First-principles data

zinc-blende SiGe (F-43m), (110) plane strained biaxially by +0.8%
functional: DFT-PBEsol
energy relative to the unstrained cell: 1.468 meV/atom
mean in-plane stress, positive in tension: 1.461 GPa

tetragonal Y2SiWO8 (I-4), +1% [001] uniaxial strain
functional: DFT-PBEsol
energy relative to the unstrained cell: 0.609 meV/atom
uniaxial stress, positive in tension: 1.944 GPa